double perovskite Sr2CoOsO6(001) surface (space group I4/m), Sr2O2 termination above CoOsO4 / r²SCAN / vacuum work function: 2.90 eV
rhombohedral Ni3AuSi6(0001) surface (space group R-3m), Au termination above Si / r²SCAN / vacuum work function: 4.86 eV
hexagonal LaMgGa(0001) surface (space group P-62m), Mg3Ga2 termination above La3Ga / r²SCAN / vacuum work function: 3.68 eV
HoZn3 (space group Pnma), (100) surface, ending in Zn over HoZn / r²SCAN / vacuum work function: 3.73 eV
τ-MnAl(101) surface (space group P4/mmm), MnAl termination above MnAl / r²SCAN / vacuum work function: 4.65 eV
cubic C(110) surface (space group Fd-3m), C termination above C / r²SCAN / vacuum work function: 5.54 eV [measured: C (diamond, Fd-3m): work function = 4.8 eV (photoelectric)]
trigonal ZrTiInN(0001) surface (space group P-3m1), Ti termination above N / r²SCAN / vacuum work function: 4.85 eV
cubic Y3ZnN(100) surface (space group Pm-3m), YZn termination above Y2N / r²SCAN / vacuum work function: 2.52 eV